Simulation summary

triclinic Bi2 S3 (space group P-1, triclinic), neutral point defect V_S (4-fold site), S-rich limit, 30-atom supercell; r2SCAN; formation enthalpy 1.6 eV
rhombohedral Au6 Sr2 Zn3 (space group R-3c, rhombohedral), neutral point defect V_Zn, 44 atoms per supercell, pure elements as reference; r2SCAN; formation enthalpy 0.9 eV
trigonal C5 Nb1 Si3 Ta1 (space group P3m1, trigonal), neutral point defect Ta_i, 40 atoms per supercell, pure elements as reference; r2SCAN; formation enthalpy 4.5 eV
Ba3Sc2TaO9 (space group P-3m1), neutral Ba vacancy (site 2 of 2), 30-atom cell, from the pure elements; MS-PBEl (remark: doubtful: it includes the strain energy of another functional's geometry); formation enthalpy 9.1 eV
SnGe3Si6 (space group Cm), neutral Si vacancy (site 5 of 6), 30-atom cell, from the pure elements; PET-OMat-S (machine-learned potential); formation enthalpy 2.1 eV
In8P6AsSb (space group Pm), neutral P vacancy (site 4 of 6), 32-atom cell, from the pure elements; PBEsol; formation enthalpy 2.4 eV
trigonal Au6 Ba2 Sr1 (space group P-31m, trigonal), neutral point defect O_i, 27 atoms per supercell, pure elements as reference; SevenNet-l3i5 (machine-learned potential); formation enthalpy -2.0 eV
PdCu2In (space group P4/mmm), neutral Cu-on-Pd antisite, 32-atom cell, from the pure elements; r²SCAN+SOC; formation enthalpy 1.0 eV